[r2SCAN] additional Ar atom in a-Ti₃₇Al₂₇C₃₆, mean over cells, at the most stable site (remark: a most stable site has a host atom moved to another place, and a lower one may have been missed; a learned potential made the glass): nearest-neighbour distance of Ar = 2.67 Å, Ar coordination number = 7